rhombohedral TiNiSi4 [R-3m], (11-20) surface, film thickness 5.5 Å by PBEsol => electronic density of states near the Fermi level (within about 0.2 eV) 0.586 states/eV per atom